Simulation summary

When a neutral Ta vacancy in TaNi3 in P63/mmc (24-atom cell) is calculated with HSE06, the electronic density of states near the Fermi level (within about 0.4 eV) is 0.275 states/eV per atom.

We ran r²SCAN+rVV10 on neutral V_F (site 3 of 3) in CrF6InSc in C2, #5 (27-site supercell) and found that its calculated largest gap near EF is 1.631 eV and its calculated HOMO-LUMO gap is 1.631 eV.